Crystal	Space group	Theory	Density [g/cm^3]	Mean distance to the closest neighbouring atom [Å]	Lattice constant a [Å]	Average nearest-neighbor distance at the 12-coordinate Al site [Å]
cubic Mg6Al2N	Fm-3m	r2SCAN	2.185	2.336	8.663	3.063